DFT results

According to HSE06, TaPtAl (space group F-43m) (-1.2% uniaxial strain along [110]) has a calculated band gap of 1.04 eV.